First-principles data

[transition-state theory on rev-vdW-DF2//r²SCAN+rVV10] clean (0001) surface of ruthenium, reaction [CHO2]* + Ru(EtCp)2 → EtCp* + [CHO2]Ru(EtCp)* (Ru(EtCp)2 = bis(ethylcyclopentadienyl)ruthenium) at a full inhibitor layer of HCOOH (bound by HCOOH → CHO2* + ½ H2; 7.6 per nm²), at a gas pressure of 10 Pa, in a 1.57 nm² simulation cell (remark: not checked against measurements; from a constrained structure, not a true saddle; its electronic state is in doubt; with estimated vibrations): log10(k/s⁻¹) from the adsorbed state at 250 °C = -33.8
[r²SCAN + T-matrix and Boltzmann transport] diamond cubic Si in Fd-3m, interstitial C, charge +1, 1 unpaired electron, no free-carrier scattering, 1e20 defects/cm³ (remark: this method missed its lab check on dopants that give free carriers; leaves out scattering by the defect's spin or reorientation): κ_lat(200 K) = 113 W m⁻¹ K⁻¹, κ_lat(400 K) = 61.9 W m⁻¹ K⁻¹, κ_lat(600 K) = 43.7 W m⁻¹ K⁻¹
[LAK on r²SCAN geometries] non-crystalline InGaZnO4 formed by cooling at 270 kelvin per picosecond, O atom (of a hydroxyl; neighbours Zn at 2.03 Å (which has 4 O), In at 2.21 Å (6 O), In at 2.62 Å (6 O); H at 0.978 Å; 0.98 Å from the defect) at an O vacancy holding two H (charge +2; as one H on metal and a hydroxyl; the missing O was bonded to 1 In, 1 Ga and 2 Zn; nearest metals Ga at 1.8 Å, Zn at 2.1 Å, In at 2.3 Å, Zn at 2.5 Å and Zn at 3.3 Å) (remark: such values missed their lab check; a learned potential made the glass): ¹⁷O quadrupolar coupling constant C_Q = -4.47 MHz, asymmetry parameter η of the electric field gradient tensor = 0.26
[optB88-vdW on rev-vdW-DF2 geometries] pristine (110) facet of W, ordered monolayer of the sulfonic acid C6H6O3S (R-SO3H → RSO3* + ½ H2, R = phenyl), molecules packed at 4.72 per nm², 2 to a cell (remark: not checked against measurements; noisy by about 0.05 eV): φ (uncoated substrate) = 5.05 eV
[HSE06] Ga-substitutional Al in freestanding ML GaTe (remark: the defect holds the carrier little better than the perfect sheet does; such values missed their lab check): donor level (0/+1) above Ev = -0.29 eV, donor level (0/+1) below Ec = 2.46 eV, defect level ε(+1/0) with respect to the vacuum level = -6.02 eV
[rev-vdW-DF2] CH2CCHC* on O-precovered Ir(111), 3.9 O nm⁻², A = 1.03 nm²: net Bader charge of the adsorbate = -0.47 e, work function shift upon adsorption = -0.65 eV, upper end of the adsorbate's harmonic vibrational spectrum = 3043 cm^-1
[HSE06] germanium, C_{Ge} center, using elemental reference phases for the atomic chemical potentials (remark: an unsure finite-size correction; not checked against measurements): formation energy ΔEf with the Fermi level at the center of the bandgap = 2.65 eV, most stable charge state with the Fermi level at midgap = 0.00 e, defect formation energy of the 0 charge state for EF at the valence band edge = 2.65 eV
[transition-state theory on optB88-vdW//r²SCAN+rVV10] bare Co(0001), reaction [C6H17N2Si]* + Hf(NMe2)4 → NMe2* + [C6H17N2Si]Hf(NMe2)3* (Hf(NMe2)4 = tetrakis(dimethylamido)hafnium) at a full inhibitor layer of bis(dimethylamino)dimethylsilane (bound by SiMe2(NMe2)2 → SiC6H17N2* + ½ H2; 0.7 per nm²), 1.47 nm² cell, gas at 10 Pa (remark: not checked against measurements; from a constrained structure, not a true saddle; with estimated vibrations): log10(k/s⁻¹) from the adsorbed state at 250 °C = -13.5
[r²SCAN+rVV10 on rescaled rev-vdW-DF2 geometries] one arsenic atom incorporated on the tantalum sublattice of TaSi2 at 3.3 Å below the silicon-terminated (10-12) face (remark: the same calculation in rev-vdW-DF2 missed its lab check on pure metals; metastable, as a structure with a displaced host atom lies lower; reference state: metastable, as a structure with a displaced host atom lies lower): segregation energy relative to the equivalent site 4.2 Å below the surface (negative if this site is favored) = -0.33 eV
[r²SCAN + T-matrix and Boltzmann transport] aluminium nitride, Na_{i} center, q = +1, defect density 1×10²⁰ cm⁻³, without phonon-carrier scattering, orientational average (remark: this method missed its lab check on dopants that give free carriers; the defect's scattering is probably a little low): κL reduction at 300 K = 38 %, extra thermal resistivity at T = 300 K = 1.7 m K/kW
[ωB97M-V//r²SCAN+rVV10] amorphous Si3N4 with 4.3 NH2 and 4.3 NH per nm², reaction [C6H4N3]* + HfCp(NMe2)3 → NMe2* + [C6H4N3]Hf(C5H5)(NMe2)2 (HfCp(NMe2)3 = (cyclopentadienyl)tris(dimethylamido)hafnium) at a full inhibitor layer of benzotriazole (bound by benzotriazole + NH2* → C6H4N3* + NH3; 3.4 per nm²), 1.16 nm² cell (remark: not checked against measurements; from a constrained structure, not a true saddle; its edge-sharing tetrahedra may be unusually reactive; one patch of a glass that a learned potential made; the slab has a lower form): TS energy relative to separated reactants = 4.07 eV, Ea from the adsorbed state = 4.93 eV
[LAK + defect scattering theory] AlIr in No. 221, Ti_{Al} center (remark: not checked against measurements; spin-orbit coupling would change it): residual resistivity increase per at.% of defects, dilute limit = 14.1 μΩ cm per at.%